Calculated properties

## β-Si3N4(0001) with 6.0 NH2 and 6.0 NH per nm², etch step (*N)2(*NH)SiCl + HCl(g) + H2O(g) → (*N)(*NH)SiCl2 + *NH + H2O(g) (HCl breaking the Si-N back bond (to *N), with H2O as the proton's relay), 1.50 nm² cell
r2SCAN+rVV10 results
remark: this method missed its lab check on barriers; a higher saddle may lie on the way
ΔETS vs. isolated reactants: 1.39 eV
reverse barrier height (from an intermediate state): 0.23 eV